DFT results

Formula; Space group; Method; Result
Hg2SnBr2; R-3m; r²SCAN+rVV10; "average volume of mercury atoms by Bader partitioning 37.2 Å3; average volume of tin atoms by Bader partitioning 23.1 Å3; average volume of bromine atoms by Bader partitioning 35.9 Å3"
C14H17N3; P-1; r²SCAN+rVV10; "average volume of carbon atoms by Bader partitioning 9.6 Å3; average volume of hydrogen atoms by Bader partitioning 6.5 Å3; average volume of nitrogen atoms by Bader partitioning 18.0 Å3"
NaLuRuH6; F-43m; DFT-r2SCAN; "average volume of sodium atoms by Bader partitioning 7.7 Å3; average volume of lutetium atoms by Bader partitioning 14.0 Å3; average volume of ruthenium atoms by Bader partitioning 16.4 Å3; average volume of hydrogen atoms by Bader partitioning 7.2 Å3"
ScIr4Ga3; P4/mmm; DFT-r2SCAN; "average volume of scandium atoms by Bader partitioning 8.9 Å3; average volume of iridium atoms by Bader partitioning 18.9 Å3; average volume of gallium atoms by Bader partitioning 10.3 Å3"
Mn5Si3O12; I4_1/a; r²SCAN+U; "average volume of manganese atoms by Bader partitioning 9.0 Å3; average volume of silicon atoms by Bader partitioning 2.9 Å3; average volume of oxygen atoms by Bader partitioning 12.8 Å3"
BaIn3Ga; Cmcm; DFT-r2SCAN; "average volume of barium atoms by Bader partitioning 29.2 Å3; average volume of indium atoms by Bader partitioning 28.8 Å3; average volume of gallium atoms by Bader partitioning 25.0 Å3"
CsRb2AgF6; P2_1/c; DFT-r2SCAN; "average volume of cesium atoms by Bader partitioning 35.3 Å3; average volume of rubidium atoms by Bader partitioning 26.9 Å3; average volume of silver atoms by Bader partitioning 12.7 Å3; average volume of fluorine atoms by Bader partitioning 17.3 Å3"
Tl2SrMgF6; C2/m; DFT-r2SCAN; "average volume of thallium atoms by Bader partitioning 27.7 Å3; average volume of strontium atoms by Bader partitioning 16.0 Å3; average volume of magnesium atoms by Bader partitioning 4.5 Å3; average volume of fluorine atoms by Bader partitioning 14.9 Å3"
C12H15BrN2O2; P2_1/m; r²SCAN+rVV10; "average volume of carbon atoms by Bader partitioning 7.6 Å3; average volume of hydrogen atoms by Bader partitioning 6.7 Å3; average volume of oxygen atoms by Bader partitioning 14.6 Å3; average volume of nitrogen atoms by Bader partitioning 11.0 Å3; average volume of bromine atoms by Bader partitioning 32.4 Å3"
La8Al; I4/mmm; DFT-r2SCAN; "average volume of lanthanum atoms by Bader partitioning 33.9 Å3; average volume of aluminum atoms by Bader partitioning 35.3 Å3"
NiGeSe3; C2/m; r²SCAN+rVV10; "average volume of nickel atoms by Bader partitioning 14.4 Å3; average volume of germanium atoms by Bader partitioning 15.5 Å3; average volume of selenium atoms by Bader partitioning 28.8 Å3"
Rb3Sc2PuS6; C2/m; r²SCAN+rVV10; "average volume of rubidium atoms by Bader partitioning 26.5 Å3; average volume of scandium atoms by Bader partitioning 10.5 Å3; average volume of plutonium atoms by Bader partitioning 20.3 Å3; average volume of sulfur atoms by Bader partitioning 30.8 Å3"
CuTaS3; Pnma; DFT-r2SCAN; "average volume of copper atoms by Bader partitioning 12.7 Å3; average volume of tantalum atoms by Bader partitioning 12.1 Å3; average volume of sulfur atoms by Bader partitioning 24.9 Å3"
ZnInGa; F-43m; DFT-r2SCAN; "average volume of zinc atoms by Bader partitioning 17.2 Å3; average volume of indium atoms by Bader partitioning 23.6 Å3; average volume of gallium atoms by Bader partitioning 21.3 Å3"
C18H26N4O12Zn; P-1; r²SCAN+rVV10; "average volume of nitrogen atoms by Bader partitioning 12.0 Å3; average volume of hydrogen atoms by Bader partitioning 3.9 Å3; average volume of zinc atoms by Bader partitioning 9.3 Å3; average volume of carbon atoms by Bader partitioning 8.1 Å3; average volume of oxygen atoms by Bader partitioning 17.0 Å3"
Y5Rh4In; P4/mmm; DFT-r2SCAN; "average volume of yttrium atoms by Bader partitioning 15.3 Å3; average volume of rhodium atoms by Bader partitioning 25.9 Å3; average volume of indium atoms by Bader partitioning 32.9 Å3"
BaCN2; Pnma; DFT-r2SCAN; "average volume of barium atoms by Bader partitioning 26.9 Å3; average volume of carbon atoms by Bader partitioning 8.3 Å3; average volume of nitrogen atoms by Bader partitioning 21.4 Å3"
Sc2SiO5; I41/amd; DFT-r2SCAN; "average volume of scandium atoms by Bader partitioning 8.4 Å3; average volume of silicon atoms by Bader partitioning 2.9 Å3; average volume of oxygen atoms by Bader partitioning 15.9 Å3"
Ba3La3ScTe8; R-3m; r²SCAN+rVV10; "average volume of barium atoms by Bader partitioning 29.6 Å3; average volume of lanthanum atoms by Bader partitioning 24.5 Å3; average volume of scandium atoms by Bader partitioning 12.9 Å3; average volume of tellurium atoms by Bader partitioning 50.0 Å3"
EuCu4As2; R-3m; DFT-r2SCAN; "average volume of europium atoms by Bader partitioning 19.3 Å3; average volume of copper atoms by Bader partitioning 12.6 Å3; average volume of arsenic atoms by Bader partitioning 21.9 Å3"
Sr3Fe2RuO9; P-3m1; r²SCAN+U; "average volume of strontium atoms by Bader partitioning 15.5 Å3; average volume of iron atoms by Bader partitioning 6.9 Å3; average volume of ruthenium atoms by Bader partitioning 9.3 Å3; average volume of oxygen atoms by Bader partitioning 12.1 Å3"
LiFeW2O8; C2/c; r²SCAN+U; "average volume of lithium atoms by Bader partitioning 3.2 Å3; average volume of iron atoms by Bader partitioning 7.6 Å3; average volume of tungsten atoms by Bader partitioning 8.8 Å3; average volume of oxygen atoms by Bader partitioning 12.8 Å3"
Rb6AgCl5; C2/m; r²SCAN+rVV10; "average volume of rubidium atoms by Bader partitioning 29.5 Å3; average volume of silver atoms by Bader partitioning 51.9 Å3; average volume of chlorine atoms by Bader partitioning 40.8 Å3"
Ba7Ca5; Cmmm; DFT-r2SCAN; "average volume of barium atoms by Bader partitioning 53.0 Å3; average volume of calcium atoms by Bader partitioning 59.1 Å3"